When substitutional Re on the Mg site in chalcopyrite MgSiP2 (1 out of 16) is calculated with r²SCAN, the lattice constant a is 5.675 angstrom, the length of lattice vector c is 10.30 angstrom, the doped-site bond distance d_avg, averaged over the 4 nearest neighbours is 2.325 angstrom and the volumetric strain based on volume per atom is -0.606 %.

We ran HSE06 on substitutional Te on the Br site in a sheet of Sr2SeBr2 (1 out of 14) and found that its substitutional energy is 3.07 eV.

When a neutral missing As atom (site 3 of 4) in Ga4Al3P3As4 (space group R3m) (cell size N_atoms = 42) is calculated with AK13, the total magnetization of the cell is 1 μB and the highest spin magnetic moment among all atomic sites is 0.224 μB.

We ran r2SCAN+SOC on Ca2AlGeP (space group P2_1/m) and found that its ΔEf is -0.90 eV per atom.

When a neutral Bi vacancy in Ca2BiO4 (space group Fd-3m) (56-atom cell) is calculated with mBEEF, the D(E) averaged from about 0.4 eV below to about 0.4 eV above EF is 0.238 states/eV per atom.

We ran PBEsol on La4RuAu (space group C2/c) (remark: without LO-TO splitting) and found that its highest Γ-point phonon frequency is 147 cm-1.

When Sc8PdCu2 (space group C2/m) is calculated with HISS, the D(E) averaged from about 0.4 eV below to about 0.4 eV above EF is 0.566 states/eV per atom.

When a neutral Zn-on-Hg antisite (site 2 of 4) in MgHg4Zn3S8 (space group P3m1) (cell size N_atoms = 48) is calculated with r2SCAN+rVV10, the theoretical largest energy gap near the Fermi level is 0.868 eV and the theoretical occupied-unoccupied gap is 0.868 eV.

We ran HSE12s on Sr3ZrFe2O9 (space group P-3m1) and found that its highest spin magnetic moment among all atomic sites is 3.862 μB.

We ran r²SCAN on Co7Ni2 (space group P-31m) and found that its D(E) averaged from about 0.4 eV below to about 0.4 eV above EF is 0.928 states/eV per atom, its electron spin polarization in an energy window around EF is -68.11 % and its highest spin magnetic moment among all atomic sites is 2.018 μB.

We ran MACE-MPA-0 (machine-learned potential) on Ba2Zn2SeS3 (space group Pm) and found that its atomic volume is 34.1 Å³/atom.

When Ti4SnPN2(11-20) (space group P-6m2) (t_film = 4.7 Å) is calculated with r²SCAN, the electron work function is 3.71 eV.

We ran vdW-DF-cx on a (001) film of Au4Cu2Zn3 (thickness ≈ 12 Å, indices referred to the ordered cell, Pd substituted for the outermost Au) and found that its electron work function is 4.51 eV.

When a (100) film of Cr4Ru (about 10 Å thick ({210} on the underlying cubic axes), with W for the outermost Cr) is calculated with HSE06, the D(E) averaged from about 0.2 eV below to about 0.2 eV above EF is 0.603 states/eV per atom.

We ran PBEsol on a neutral N-on-C antisite in Ta4CN (space group C2/m) (relative to the pure elements, supercell of 36 atoms) and found that its ΔEf is -0.75 eV.

When a neutral C-on-N antisite (site 1 of 4) in Zr3Nb2CN4 (space group Cm) (cell size N_atoms = 30) is calculated with r²SCAN, the mean radial shift ⟨Δr⟩ of the defect's first neighbours (negative if inward) is -0.050 angstrom and the max. displacement of host atoms is 0.107 angstrom.

When GaAl4PAs4(100) (space group Imm2) (t_film = 8.0 Å) is calculated with AM05, the ionization energy is 5.24 eV.

We ran r²SCAN on substitutional Sn on the As site in luzonite Cu3AsS4 (1 out of 4) and found that its D(E) averaged from about 0.4 eV below to about 0.4 eV above EF is 0.315 states/eV per atom.

We ran r²SCAN on Sc3Si (space group Pnma) and found that its D(E) averaged from about 0.4 eV below to about 0.4 eV above EF is 1.103 states/eV per atom.

When MnRuSe2 (space group P-4m2) is calculated with rVV10, the elastic stiffness constant C12 is 47.26 GPa, the elastic stiffness constant C13 is 19.63 GPa, the elastic stiffness constant C33 is 41.96 GPa, the elastic stiffness constant C44 is 12.24 GPa, the highest spin magnetic moment among all atomic sites is 2.658 μB and the Poisson's ratio from the Hill-averaged bulk and shear moduli is 0.264.

We ran PET-OMat-S (machine-learned potential) on Ni3Au2Zn3 (space group P-4m2) and found that its bulk elastic modulus is 140 GPa.

We ran r²SCAN on V2WFe4Ga (space group Pmmm) (remark: doubtful) and found that its theoretical density is 9.256 g/cm³, its average distance from each atom to its closest neighbor is 2.542 angstrom, its lattice constant a is 3.046 angstrom, its lattice constant b is 4.148 angstrom, its length of lattice vector c is 8.217 angstrom and its average bond length from V to its 8 closest atoms is 2.565 angstrom.

We ran r²SCAN on Pd2AuCu3(110) (space group P4/mmm) (t_film = 8.6 Å) and found that its D(E) averaged from about 0.2 eV below to about 0.2 eV above EF is 0.274 states/eV per atom.

When the (001) surface of Ni8InSn2 (space group Immm) (16.4 Å film) is calculated with r²SCAN, the D(E) averaged from about 0.2 eV below to about 0.2 eV above EF is 0.888 states/eV per atom.

When BaPtIn3(100) (space group P4/nmm) (t_film = 9.6 Å) is calculated with HSE06 (remark: doubtful: it includes the strain energy of another functional's geometry), the surface energy is 0.72 J/m2.

We ran PBEsol on ScCrO3 (space group Pnma) (remark: not the ground state) and found that its ΔEf is -2.80 eV per atom.

We ran PBEsol on RhPd6Pt2 (space group Immm) and found that its D(E) averaged from about 0.4 eV below to about 0.4 eV above EF is 1.697 states/eV per atom and its RhPt8–RhPd8 mixing energy (I4/mmm endmembers as reference) is -10.40 meV/atom.

When a neutral Y-on-Mo antisite in Y3MoC3 (space group Cmcm) (relative to the pure elements, supercell of 28 atoms) is calculated with r2SCAN+rVV10, the ΔEf is 2.38 eV.

We ran r²SCAN on a neutral missing Ba atom in BaMgZn2Ga2 (space group P-3m1) (cell size N_atoms = 24) and found that its mean radial shift ⟨Δr⟩ of the defect's first neighbours (negative if inward) is -0.002 angstrom and its max. displacement of host atoms is 0.045 angstrom.

When Hf2Zr3N5 (space group I4/mmm) is calculated with vdW-DF2 (remark: doubtful: it includes the strain energy of another functional's geometry), the ΔEf is -1.66 eV per atom.

When the (11-20) surface of NaInSe2 (space group R-3m) (6.0 Å film) is calculated with r²SCAN, the electron affinity χ is 3.51 eV.

When substitutional Rh on the Pd site (next to 6 Cu and 8 Pd) in Pd7Cu4Ga (space group P-3m1) (1 out of 21) is calculated with HSE12, the D(E) averaged from about 0.4 eV below to about 0.4 eV above EF is 0.293 states/eV per atom.